First-principles data

* monoclinic Pb3CdSSe3 (Cm): PBEsol G_VRH 23.80 GPa, polycrystalline Young's modulus (Hill) 62.70 GPa, Poisson's ratio (Voigt–Reuss–Hill average) 0.317, vL (polycrystal) 3.341 km s⁻¹, transverse sound velocity vt of the polycrystalline aggregate 1.728 km s⁻¹
* AuCu2Sn3 (P63/mmc): SevenNet-0 (machine-learned potential) G_VRH 16.01 GPa, polycrystalline Young's modulus (Hill) 44.90 GPa, elastic tensor component C11 92.76 GPa, elastic tensor component C12 73.95 GPa, elastic tensor component C13 61.54 GPa, elastic tensor component C33 110.2 GPa
* double perovskite barium zinc tungstate: SevenNet-l3i5 (machine-learned potential) G_VRH 44.36 GPa, polycrystalline Young's modulus (Hill) 118.8 GPa, elastic tensor component C11 151.5 GPa, elastic tensor component C12 107.9 GPa, elastic tensor component C44 71.05 GPa, Poisson's ratio (Voigt–Reuss–Hill average) 0.338
* LaNiCd (P-62m): MACE-MPA-0 (machine-learned potential) G_VRH 21.95 GPa, polycrystalline Young's modulus (Hill) 58.48 GPa, elastic tensor component C11 79.64 GPa, elastic tensor component C12 42.25 GPa, elastic tensor component C13 50.47 GPa, elastic tensor component C33 77.63 GPa
* orthorhombic Mn2Li5Ga (Pbam): PBEsol G_VRH 15.13 GPa, polycrystalline Young's modulus (Hill) 39.06 GPa, Poisson's ratio (Voigt–Reuss–Hill average) 0.290, vL (polycrystal) 4.199 km s⁻¹, transverse sound velocity vt of the polycrystalline aggregate 2.282 km s⁻¹, θD from elastic constants 305.3 K
* cubic V3IrN (Pm-3m): MACE-MPA-0 (machine-learned potential) G_VRH 88.56 GPa, polycrystalline Young's modulus (Hill) 234.8 GPa, elastic tensor component C11 368.4 GPa, elastic tensor component C12 151.9 GPa, elastic tensor component C44 77.41 GPa, Poisson's ratio (Voigt–Reuss–Hill average) 0.325
* monoclinic In5P2As2Sb (C2): PBEsol G_VRH 26.71 GPa, polycrystalline Young's modulus (Hill) 69.10 GPa, Poisson's ratio (Voigt–Reuss–Hill average) 0.294, hardness (Vickers, empirical estimate) 4.032 GPa, vL (polycrystal) 4.137 km s⁻¹, transverse sound velocity vt of the polycrystalline aggregate 2.236 km s⁻¹
* monoclinic Fe6PtPd (Cm): EAM (force field) G_VRH 42.77 GPa, polycrystalline Young's modulus (Hill) 117.0 GPa, max. Γ phonon freq. (computed cell) 257.2 cm-1, energy relative to the P4/mmm ordering -1.855 meV atom⁻¹, Poisson's ratio (Voigt–Reuss–Hill average) 0.368, vL (polycrystal) 4.365 km s⁻¹
* cubic Cs2AgRhF6 (Fm-3m): PBEsol G_VRH 16.17 GPa, polycrystalline Young's modulus (Hill) 44.03 GPa, elastic tensor component C11 77.51 GPa, elastic tensor component C12 40.82 GPa, elastic tensor component C44 14.86 GPa
* rhombohedral Ag3Cu3Al (R3m): EAM (force field) G_VRH 34.64 GPa, polycrystalline Young's modulus (Hill) 94.32 GPa, elastic tensor component C11 175.3 GPa, elastic tensor component C12 89.14 GPa, elastic tensor component C13 79.46 GPa, elastic tensor component C33 173.7 GPa
* CaSnS3 (Cmcm), on the lattice of SrSnS3: r2SCAN G_VRH 26.87 GPa, polycrystalline Young's modulus (Hill) 67.30 GPa, Poisson's ratio (Voigt–Reuss–Hill average) 0.253, vL (polycrystal) 4.707 km s⁻¹, transverse sound velocity vt of the polycrystalline aggregate 2.708 km s⁻¹
* rhombohedral Ga2TeS (R3m): PET-MAD-S 1.6+D3(BJ) (machine-learned potential) G_VRH 19.14 GPa, polycrystalline Young's modulus (Hill) 47.88 GPa, elastic tensor component C11 85.31 GPa, elastic tensor component C12 23.17 GPa, elastic tensor component C13 11.81 GPa, elastic tensor component C33 43.29 GPa
* ScHfIn4 (F-43m): PET-OMAD-S (machine-learned potential) G_VRH 39.49 GPa, polycrystalline Young's modulus (Hill) 102.1 GPa, elastic tensor component C11 133.9 GPa, elastic tensor component C12 56.23 GPa, elastic tensor component C44 39.92 GPa, Poisson's ratio (Voigt–Reuss–Hill average) 0.293
* CdTe (Pnma), on the lattice of HgTe: rev-vdW-DF2 G_VRH 9.69 GPa, polycrystalline Young's modulus (Hill) 25.24 GPa, Poisson's ratio (Voigt–Reuss–Hill average) 0.303 [measured: unstrained CdTe (F-43m): shear modulus = 14.2 GPa, Young's modulus = 35.9 GPa (ceramic, 298 K, hot pressed); unstrained CdTe (zincblende, F-43m): Poisson's ratio = 0.41]
* trigonal In4NP2As (P3m1): MACE-MPA-0 (machine-learned potential) G_VRH 23.95 GPa, polycrystalline Young's modulus (Hill) 63.92 GPa, elastic tensor component C11 101.4 GPa, elastic tensor component C12 54.06 GPa, elastic tensor component C13 39.33 GPa, elastic tensor component C33 110.8 GPa
* tetragonal Ru2MoNiAl4 (P4mm): PET-OMat-S (machine-learned potential) G_VRH 80.60 GPa, polycrystalline Young's modulus (Hill) 209.7 GPa, elastic tensor component C11 242.1 GPa, elastic tensor component C12 153.4 GPa, elastic tensor component C13 133.3 GPa, elastic tensor component C33 256.8 GPa